## clean TiN(100), reaction Ru(EtCp)2 → C14H17Ru* + H* (by C-H scission, on the surface's metal atoms; Ru(EtCp)2 = bis(ethylcyclopentadienyl)ruthenium) at a full inhibitor layer of butylphosphonic acid (bound by BuPO3H2 → PC4H10O3* + ½ H2; 5.6 per nm²), 1.78 nm² periodic slab, gas held at 10 Pa
transition-state theory on r²SCAN+rVV10 results
remark: not checked against measurements; a surface atom is drawn up, over an unknown barrier; from a constrained structure, not a true saddle; its electronic state is in doubt; the final products' energy is unknown; with estimated vibrations
base-10 logarithm of the per-site net rate in s⁻¹ at 150 °C, assuming no competing reactions: -111.7
base-10 logarithm of the per-site net rate in s⁻¹ at 250 °C, assuming no competing reactions: -90.6
base-10 logarithm of the per-site net rate in s⁻¹ at 350 °C, assuming no competing reactions: -76.1

## pristine Mo(110), reaction [C5H4N]* + Ru(EtCp)2 → EtCp* + [C5H4N]Ru(EtCp)* (Ru(EtCp)2 = bis(ethylcyclopentadienyl)ruthenium) at a full inhibitor layer of pyridine (bound by pyridine → C5H4N* + ½ H2; 4.6 per nm²), 1.54 nm² periodic slab, gas held at 10 Pa
transition-state theory on optB88-vdW//r²SCAN+rVV10 results
remark: not checked against measurements; from a constrained structure, not a true saddle; the final products' energy is unknown; with estimated vibrations
base-10 logarithm of the per-site net rate in s⁻¹ at 150 °C, assuming no competing reactions: -63.8
base-10 logarithm of the per-site net rate in s⁻¹ at 250 °C, assuming no competing reactions: -51.9
base-10 logarithm of the per-site net rate in s⁻¹ at 350 °C, assuming no competing reactions: -43.8

## amorphous Al2O3 with 7.2 OH/nm², reaction O-H* + MoCp2H2 → O-MoH2(C5H5)* + CpH (MoCp2H2 = bis(cyclopentadienyl)dihydridomolybdenum) at a full inhibitor layer of acetic acid (bound by AcOH + OH* → C2H3O2* + H2O; 5.4 per nm²), 1.11 nm² periodic slab, gas held at 10 Pa
transition-state theory on optB88-vdW//r²SCAN+rVV10 results
remark: not checked against measurements; one patch of a glass that a learned potential made; the reference layer relaxed to a lower form; the slab has a lower form; with estimated vibrations
base-10 logarithm of the per-site net rate in s⁻¹ at 150 °C, assuming no competing reactions: -38.9
base-10 logarithm of the per-site net rate in s⁻¹ at 250 °C, assuming no competing reactions: -31.6
base-10 logarithm of the per-site net rate in s⁻¹ at 350 °C, assuming no competing reactions: -26.7

## methylated a-SiO2 slab modeling SiOCH, bearing 2.8 Si-CH3 groups and 1.4 OH groups per nm², reaction O-H* + Ta(NMe2)5 → O-Ta(NMe2)4* + HNMe2 (Ta(NMe2)5 = pentakis(dimethylamido)tantalum), 1.45 nm² periodic slab, gas held at 10 Pa
transition-state theory on HSE06-D3(BJ)//r²SCAN+rVV10 results
remark: r2SCAN+rVV10 missed its lab check on sticking probabilities; one patch of a glass that a learned potential made; the slab may have a lower form
base-10 logarithm of the per-site net rate in s⁻¹ at 150 °C, assuming no competing reactions: 4.1
base-10 logarithm of the per-site net rate in s⁻¹ at 250 °C, assuming no competing reactions: 4.1
base-10 logarithm of the per-site net rate in s⁻¹ at 350 °C, assuming no competing reactions: 4.0
base-10 logarithm of the per-site net rate in s⁻¹ at 450 °C, assuming no competing reactions: 3.9

## Cu2O(100) with 5.6 bridging OH per nm² (a model of copper's native oxide), reaction O-H* + HfCl4 → O-HfCl3* + HCl, 1.43 nm² cell, gas at 10 Pa
transition-state theory on r²SCAN+rVV10 results
remark: this method missed its lab check on sticking probabilities; with estimated vibrations
base-10 logarithm of the per-site net rate in s⁻¹ at 150 °C, assuming no competing reactions: 3.3
base-10 logarithm of the per-site net rate in s⁻¹ at 250 °C, assuming no competing reactions: 4.1
base-10 logarithm of the per-site net rate in s⁻¹ at 350 °C, assuming no competing reactions: 4.1
base-10 logarithm of the per-site net rate in s⁻¹ at 450 °C, assuming no competing reactions: 4.0

## bare W(110), reaction Hf(MeCp)2Me2 → HfC13H15* + H* + H* + CH3* (in which further bonds part too; Hf(MeCp)2Me2 = dimethylbis(methylcyclopentadienyl)hafnium), 1.13 nm² cell, gas at 10 Pa
transition-state theory on optB88-vdW//r²SCAN+rVV10 results
remark: r2SCAN+rVV10 missed its lab check on sticking probabilities; a higher saddle may lie on the way; crowded by its periodic images; other bonds change too; the adsorbed molecule has a nearly broken bond; with estimated vibrations
base-10 logarithm of the per-site net rate in s⁻¹ at 150 °C, assuming no competing reactions: 4.1
base-10 logarithm of the per-site net rate in s⁻¹ at 250 °C, assuming no competing reactions: 4.1
base-10 logarithm of the per-site net rate in s⁻¹ at 350 °C, assuming no competing reactions: 4.0
base-10 logarithm of the per-site net rate in s⁻¹ at 450 °C, assuming no competing reactions: 4.0

## amorphous Si3N4 film surface with NH2 and NH site densities of 4.3 and 4.3 nm⁻², respectively, reaction N-H* + HfCp2Me2 → N-Hf(C5H5)2Me* + CH4 (HfCp2Me2 = bis(cyclopentadienyl)dimethylhafnium) at a full inhibitor layer of acetylacetone (enol) (bound by Hacac + NH2* → C5H7O2* + NH3; 3.4 per nm²), 1.16 nm² periodic slab, gas held at 10 Pa
transition-state theory on rev-vdW-DF2//r²SCAN+rVV10 results
remark: not checked against measurements; from a constrained structure, not a true saddle; its edge-sharing tetrahedra may be unusually reactive; one patch of a glass that a learned potential made; the final products' energy is unknown; the slab has a lower form; with estimated vibrations
base-10 logarithm of the per-site net rate in s⁻¹ at 150 °C, assuming no competing reactions: -92.8
base-10 logarithm of the per-site net rate in s⁻¹ at 250 °C, assuming no competing reactions: -75.6
base-10 logarithm of the per-site net rate in s⁻¹ at 350 °C, assuming no competing reactions: -64.0

## bare Ru(0001), reaction RuO4 → RuO3* + O* at a full inhibitor layer of (dimethylamino)trimethylsilane (bound by SiMe3(NMe2) → SiC5H14N* + ½ H2; 1.9 per nm²), less one molecule per cell,, 1.57 nm² cell, gas at 10 Pa
transition-state theory on optB88-vdW//r²SCAN+rVV10 results
remark: not checked against measurements; an unconfirmed saddle; its electronic state is in doubt; with estimated vibrations
base-10 logarithm of the per-site net rate in s⁻¹ at 150 °C, assuming no competing reactions: 4.3
base-10 logarithm of the per-site net rate in s⁻¹ at 250 °C, assuming no competing reactions: 4.3
base-10 logarithm of the per-site net rate in s⁻¹ at 350 °C, assuming no competing reactions: 4.2